At the DFT-PBE level, RuB4 (space group No. 58) shows a density of states within about 0.2 eV of the Fermi level of 0.241 states/eV per atom.
At the MACE-MPA-0 (machine-learned potential) level, ordered Ge0.25Si0.75 (space group No. 115) (+1.5% (100) biaxial strain) shows an energy relative to the unstrained cell of 4.882 meV/atom and a mean in-plane stress, positive in tension of 2.435 GPa.
According to DFT (LDA), VTiBa2S6 (space group No. 164) (remark: doubtful) has a density of states within about 0.2 eV of the Fermi level of 0.338 states/eV per atom.
According to DFT-PBEsol, eta2-AlCu (space group C2/m) has a shortest distance from Cu to its first shell of neighbours of 2.382 Å and a longest distance from Cu to its first shell of neighbours of 2.766 Å.